Simulation summary

DFT (PBEsol) run on Mo3Zn2N (P4132), (001) surface, 10.1 Å film finished: work function = 4.37 eV
DFT-LDA run on barium nickel oxide (Ba2NiO4) (I4/mmm), (001) facet, 6.4 Å thin film finished: work function = 3.27 eV
DFT-LDA run on scandium iridium silicide (Sc4Ir2Si), (0001) film, roughly 15 angstroms thick, using the ordered phase's crystallographic axes, outermost scandium atoms replaced by yttrium finished: work function = 1.67 eV
r2SCAN meta-GGA run on SrPd5Bi2 intermetallic (Immm), (001) facet, 17.2 Å thin film finished: work function = 4.30 eV
WC run on BiSbSeTe2, Ge substituting for Sb in a sheet, 1 in 7 (remark: doubtful) finished: work function = 5.02 eV
DFT (PBEsol) run on SrCaAuZn intermetallic (Amm2), (010) facet, 6.5 Å thin film finished: work function = 3.19 eV
OFR2 run on Pd4Au3 intermetallic, (001) film, roughly 10 Å in thickness, corresponding to a {110} face of the cubic parent finished: work function = 4.70 eV
DFT (PBEsol) run on BaPtGa intermetallic (P213), (001) facet, 6.8 Å thin film finished: work function = 2.84 eV